First-principles data

AlN in #186, C substituting for Al at a c-type threading screw dislocation (TSD), [0001] Burgers vector, [0001] line, energetically preferred core among those found, defect–defect distance along the line 10.0 Å / r²SCAN / d_NN(C), bulk, q = +1 1.57 Å / Lowdin charge of C, bulk defect in charge state +1 0.46 e
BAs in #216, C substituting for As at the B core of a 30° Shockley partial, Burgers vector 1/6⟨112⟩, line along ⟨110⟩, glide plane (111), core structure: glide set, with its core atoms paired along the line, one defect per 13.5 Å of line / r²SCAN / C nearest-neighbour distance at the dislocation core (q = -1) 1.67 Å / net atomic charge of C at the dislocation core from Löwdin population analysis, charge state -1 -0.32 e / separation between the most favourable binding site and the centre of the dislocation core in charge state -1 5.3 Å / excess Voronoi volume of its most stable site in the clean dislocation core, for charge state -1 -3.6 %